Simulation summary

RbCu2TaS4 in Ama2, No. 40 | strained cells' stresses (r²SCAN) | P-wave modulus M as provided to AMSET: 39 GPa
Ag2ZnSiTe4 in I-4, No. 82, temperature: 600, bands: hse06, carriers: holes, doping: 19 | strained cells' stresses (r²SCAN+rVV10) | P-wave modulus M as provided to AMSET: 73 GPa